Simulation summary

Compound, Symmetry, Functional, Volume [Å³ per atom]
MoRu3Ge3Si, R3, r2SCAN, 14.2